With PBE, we obtain for PdCuSn₈ (C222) a density of states N(E) averaged over approximately EF ± 0.2 eV of 0.398 states/eV per atom.

Calculations on VSnTe₄ (P2/m) (keeping the VPtTe₄ lattice) with vdW-DF-cx yield a density of states N(E) averaged over approximately EF ± 0.2 eV of 0.871 states/eV per atom, a spin polarisation of the electronic states near the Fermi level of 37.50 % and a highest spin moment of any atom of 1.170 Bohr magnetons.

With rSCAN, we obtain for CoFe2O4 (F-43m) a density of states N(E) averaged over approximately EF ± 0.4 eV of 0.425 states/eV per atom, a spin polarisation of the electronic states near the Fermi level of -23.36 % and a highest spin moment of any atom of 4.009 Bohr magnetons.

Calculations on RuTaCN (P6₃mc) (keeping the RuMoCN lattice) with PBEsol yield a density of states N(E) averaged over approximately EF ± 0.2 eV of 0.593 states/eV per atom.

With r2SCAN, we obtain for AlBSb2 (R3m) (at 3 GPa) a mean atomic volume of 23 Å³/atom.

Calculations on Mg2SSe (P3m1) with PET-OMat-S (machine-learned potential) yield a mean atomic volume of 25 Å³/atom.

With PW91, we obtain for FePtAuNi (Pmmm) (remark: not the ground state) a ΔHf of 0.0 eV atom⁻¹.

Calculations on full-Heusler Ni₂MnSn with PBE yield a density of states N(E) averaged over approximately EF ± 0.2 eV of 0.622 states/eV per atom, a mean Fermi velocity ⟨vF⟩ of 4.667 10⁵ m/s, a spin polarisation of the electronic states near the Fermi level of -28.25 % and a highest spin moment of any atom of 3.859 Bohr magnetons.

Calculations on LiCuCrF₆ (P4₂nm) with PBE+U yield a ΔHf of -2.7 eV atom⁻¹.

With SevenNet-0 (machine-learned potential), we obtain for Y2Zr3Al3 (Amm2) (remark: without LO-TO splitting) a highest optical phonon frequency at Γ of 278 cm⁻¹.

With WC, we obtain for Mn₂PtNi₅ (Pmmm) (uniaxial [100] strain of +1%) a density of states N(E) averaged over approximately EF ± 0.2 eV of 1.118 states/eV per atom, a spin polarisation of the electronic states near the Fermi level of 16.15 % and a highest spin moment of any atom of 3.095 Bohr magnetons.

With PBE, we obtain for Hf₂Cr₃Ir (P6₃/mmc) a ΔHf of -0.4 eV atom⁻¹.

With HSE06@PBE, we obtain for ordered NaTa₀.₅Nb₀.₅O₃ (R3) a calculated direct band gap of 4.669 eV.

With LDA, we obtain for Ga₂InN₃ (P-3m1) a calculated direct band gap of 1.167 eV.

Calculations on BiSe₂ (P6₃/mmc) with SCAN (remark: doubtful: it includes the strain energy of another functional's geometry) yield a ΔHf of 0.1 eV atom⁻¹.

With PBE, we obtain for ordered Zr₀.₅Hf₀.₅O₂ (P-4m2) (under an applied pressure of 9 GPa) a unit-cell edge length a of 3.563 Å, a lattice constant c of 5.133 Å, a D_calc of 8.505 g/cm^3, an avg. NN distance rNN of 2.069 Å, a min. Zr–1NN distance of 2.074 Å and a maximum first-shell bond length around zirconium of 2.074 Å.

With PBE, we obtain for In₂Ga₅As₇ (R3m) a ΔHf of -0.3 eV atom⁻¹.

With PBE, we obtain for orthorhombic MnCoSi a net magnetization of 1.2 Bohr magnetons per atom.

With PBE+D3(BJ), we obtain for Se (P3₁21) (+4.5% (0001) biaxial strain) a ΔE vs. the undeformed cell of 7.483 meV per atom and a mean in-plane stress σ∥ (positive = tensile) of 1.030 GPa.

With PBEsol, we obtain for Pd₃AuCu₄ (Pmm2) (remark: doubtful: the k-mesh, or the interpolation on it, may be too coarse) a density of states N(E) averaged over approximately EF ± 0.2 eV of 0.413 states/eV per atom.

Calculations on HfTaZr₂Si₄ (Pmmm) with RPBE yield a density of states N(E) averaged over approximately EF ± 0.2 eV of 0.507 states/eV per atom.

With PBEsol, we obtain for MgZn5O6 (C222) (+3% uniaxial strain along [001]) a CBM effective mass of 0.17 m₀.

Calculations on L12 MnNi₃ with MEAM (force field) yield a Voigt–Reuss–Hill shear modulus of 71.22 GPa, a VRH Young's modulus of 188.2 GPa, a stiffness matrix element C11 of 238.4 GPa, a stiffness matrix element C12 of 143.4 GPa and a stiffness matrix element C44 of 93.45 GPa.

Calculations on Pb₂AlNbO₆ (P4/mmm) (+2.4% (110) biaxial strain) with PBE0@PBE yield a calculated energy band gap of 3.2 eV.